{"formula": "La2CoNi7Zn2", "sg": "P-6m2, #187", "xc": "PBEsol", "DOS within ~0.4 eV of EF [states/eV per atom]": 0.890, "spin polarization near the Fermi level [%]": -26.53, "largest local magnetic moment (spin contribution) [Bohr magnetons]": 0.961}
{"formula": "NaSbSTe", "sg": "Pmm2", "xc": "LDA", "DOS within ~0.4 eV of EF [states/eV per atom]": 0.255}